Calculated properties

r2SCAN meta-GGA predicts that the (01-14) surface of Y6GeTe5 (P-3m1) (remark: on (01−14), next to Ge and Y) has a barrier to splitting gaseous H2 in r2SCAN of 0.46 eV, a barrier to splitting adsorbed H2 in r2SCAN of 0.65 eV, a transition-state energy for splitting H2 in r2SCAN of 0.46 eV and an energy of H2's fragments side by side in r2SCAN of 0.30 eV.
the study of a molecule's splitting in DFT (r²SCAN, on a path from the gas that only a learned potential relaxed) gives the (210) surface of Cs2Pb2O3 (I213) (remark: on (210)) a barrier to splitting gaseous H2 in r2SCAN of 0 eV.